Computed values

MgIn₃Bi₂ (I4₁/amd, #141) was studied in r2SCAN+rVV10, where its mean net atomic charge of Mg from Bader analysis equals 1.48 e, its mean net atomic charge of In from Bader analysis equals 0.06 e and its mean net atomic charge of Bi from Bader analysis equals -0.83 e.

TiNF (Pmmn, #59) was studied in r2SCAN+rVV10, where its electron m* (∥ b) equals 0.48 m_0 and its electron effective mass me* along the a direction equals 0.54 m_0.

C₂₄H₂₀N₂O₆ (P1̄, #2) was studied in r2SCAN+rVV10, where its n(C 2p) per atom summed over filled states equals 2.7, its centre of gravity of the occupied C 2p states with respect to the top of the valence band equals -5.00 eV, its n(H 1s) per atom summed over filled states equals 0.6, its centre of gravity of the occupied H 1s states with respect to the top of the valence band equals -6.18 eV, its n(O 2p) per atom summed over filled states equals 4.7 and its centre of gravity of the occupied O 2p states with respect to the top of the valence band equals -4.21 eV.

Within r2SCAN meta-GGA, Ca₂Pd₆BAs (Pmmn, #59) is found to have a maximum ρλ over the transport axes of 33.0 ×10⁻¹⁶ Ω m².

ScFe₄P₂ (P4₂/mnm, #136) was studied in r2SCAN meta-GGA, where its Re εr at 633 nm wavelength equals -1.8 and its imaginary part of the dielectric function at 633 nm equals 16.

Within r2SCAN meta-GGA, Fe₃Ir₂Pt (P4/mmm, #123) is found to have a n(Fe 3d) per atom summed over filled states of 6.5, a band center ε_3d − EF of occupied Fe states of -3.74 eV, a n(Ir 5d) per atom summed over filled states of 8.1, a band center ε_5d − EF of occupied Ir states of -3.44 eV, a n(Pt 5d) per atom summed over filled states of 9.1 and a band center ε_5d − EF of occupied Pt states of -3.88 eV.

Ni₃Pt₂ (I4/mmm, #139) was studied in r2SCAN meta-GGA, where its maximum ρλ over the transport axes equals 8.51 ×10⁻¹⁶ Ω m² and its spin polarization of the current equals 31 %.

Within HSE06 hybrid DFT, La₂YAuTe₅ (Cmc2₁, #36) is found to have a calculated direct band gap of 0.46 eV, a calculated SOC-corrected band gap of 0.40 eV and a calculated spin-orbit-corrected direct band-gap energy of 0.40 eV.

Within r2SCAN+rVV10, (CO2)(Cl2) (C2/m) is found to have an energy separation ΔE to the next valence band of 0.03 eV.

CsCoVF₆ (P1̄, #2) was studied in r2SCAN+U, where its electric field gradient Vzz at Cs equals -1.01 ×10²¹ V/m², its EFG asymmetry (Cs) equals 0.73, its Cs quadrupolar coupling constant CQ (absolute value) equals 0.083 MHz and its highest ν_NQR(Cs) equals 0.017 MHz.

Within r2SCAN+U, NiPu2O8 (C2/m) is found to have a magnetic moment per atom of 0.00 μ_B/atom.

Within r2SCAN meta-GGA, ordered YPt₂Sn₀.₅Ge₁.₅ (P4̄m2, #115) (remark: metallic, and in good metals electrons carry most of the heat) is found to have a Pugh's ratio B/G of 7.24, a longitudinal acoustic velocity of 3.58 km s⁻¹, a transverse acoustic velocity of 1.22 km s⁻¹, a vm of 1.39 km s⁻¹, a θ_Debye of 155 K and a minimal lattice thermal conductivity (k_min) of 0.47 W/m-K.

SrAgZn₂ (Pmn2₁, #31) was studied in r2SCAN meta-GGA, where its maximum ρλ over the transport axes equals 52.0 ×10⁻¹⁶ Ω m².

Within r2SCAN meta-GGA, ScCoAl (Amm2, #38) is found to have an E_f of -0.44 eV/atom.

Within r2SCAN+rVV10 shifted to the HSE06 gap, Cs₃ClF₂ (P3̄m1, #164) is found to have a long-wavelength limit of the optical refractive index n∞ of 1.58, an ion-clamped dielectric constant of 2.49, a refractive index at 589 nm of 1.59, an optical birefringence (λ → ∞) of 0.013, a birefringence at 589 nm of 0.014 and an Abbe value of 59.

ilmenite-type ZnGeO₃ was studied in r2SCAN meta-GGA, where its bulk modulus B0 equals 195 GPa.